We ran PBEsol on CoSi2 on Si, type B, 1/3 B in plane 2, doped to 3 × 10²⁰ cm⁻³ and found that its work of separation is 3.00 J/m².
We ran r2SCAN+rVV10 on LiVSe2 in P63/mmc (ISPIN = 1) and found that its formation energy is -1.07 eV per atom.